DFT results

Within r2SCAN+rVV10, the reaction Si-H* + SiH3Cl → Si-SiH2Cl* + H2 on Si(100)-(2×1):H with one H per dimer atom (1.18 nm² surface unit cell) is found to have a length of the new Si-Si bond in the product of 2.34 Å.